First-principles data

Formula, Space group, Functional, Remark, Energy of formation [eV per atom], measured
BaAgAs, P63/mmc, PET-MAD-S 1.6 (machine-learned potential), -, -1.0, -
ordered Cs0.75Rb0.25Cl, Im-3m, MACE-MPA-0 (machine-learned potential), -, -2.0, -
LiNbO3-type MgTiO3, R3c, MACE-MPA-0 (machine-learned potential), -, -3.1, "MgTiO3 (geikelite, R-3): formation enthalpy = -1572.8 kJ/mol (298.15 K)"
ordered CuIn0.5Al0.5O2, R-3m, r2SCAN, doubtful: it includes the strain energy of another functional's geometry, -1.7, -